First-principles data

* ordered Cd$_{0.5}$Hg$_{0.5}$BeTe$_{2}$ in P3m1: DFT (r2SCAN) volume 29 Å³/atom
* AuMgPtSc in P4mm: rSCAN density of states within about 0.2 eV of the Fermi level 0.428 states/eV per atom, mean Fermi velocity 7.152 10⁵ m/s
* BaMgW2O8 in I-4m2: DFT-PBEsol mean electron mass 0.83 m_e
* ordered Mg$_{0.75}$Cd$_{1.25}$C in P-43m: DFT-PBEsol energy of formation 0.7 eV/atom